First-principles data

SnGeO4 (I-4m2)
functional: RPA@r²SCAN
heat of formation: -1.8 eV per atom

Pt2CuAl3 (P4/mmm)
functional: PET-OMAD-S (machine-learned potential)
highest Gamma-point phonon wavenumber of the calculated cell: 348.8 cm^-1

Ir2PdZn3 (Cmmm)
functional: hybrid DFT (HSE06)
remark: without LO-TO splitting
highest-frequency Γ mode without LO–TO splitting: 231 cm^-1

BaBiAsO6 (P312)
functional: MS-PBEl
conduction-band effective mass: 0.50 m0

LaCo2B2 (I4/mmm)
functional: DFT (r2SCAN)
cell volume per atom: 13 Å³ per atom

Ta2HfSiC4 (P3m1)
functional: DFT (PBEsol)
average DOS within approximately ±0.2 eV of the Fermi level: 0.351 states/eV per atom
arithmetic mean of the Voigt and Reuss shear moduli: 61.23 GPa
polycrystalline Young's modulus (Hill): 166.7 GPa
elastic stiffness constant C11: 316.2 GPa
elastic stiffness constant C12: 129.3 GPa
elastic stiffness constant C13: 137.9 GPa

Cs3SbTe3 (R3m)
functional: GW (G0W0@r²SCAN)
computed Eg^dir: 2.445 eV

CuYIn (P63/mmc)
functional: DFT (PBEsol)
remark: without LO-TO splitting
highest-frequency Γ mode without LO–TO splitting: 195 cm^-1